formula & system & functional & remark & result \\
\hline
an extra H atom in amorphous Ru70Ta30 & in one cell, at the most stable site, with nearby atoms Ru 1.84, Ru 1.85, Ru 2.02, Ta 2.31, Ta 2.48 Å away & r2SCAN & a learned potential made the glass & Bader effective charge of H -0.27 e; approximate partial volume of H 1.4 Å^3; maximum host-atom displacement d$_{max}$ (found for ruthenium) 0.15 angstrom \\
H_O in a-SnZnO (Sn:Zn = 1:2) & q = 0, H–Sn = 1.79 Å, H–Zn = 1.88 Å, nearest O at 2.52 Å from H & r2SCAN & a learned potential made the glass & q$_{Bader}$(H) -0.46 e \\